crystal  symmetry  case  theory  result
intermetallic Zr3IrNi2Zn3(10-10) surface  P-62m, hexagonal  t_film = 6.1 Å  PBEsol+DMFT  largest lasting moment of a d shell in the paramagnet 0.060 μB; largest instantaneous moment of a d shell 1.010 μB; mass enhancement of the quasiparticles 1.049
Li4V4Os4Sn3Pb  P-43m  -  PBEsol+DMFT  largest lasting moment of a d shell in the paramagnet 0.043 μB; largest instantaneous moment of a d shell 1.861 μB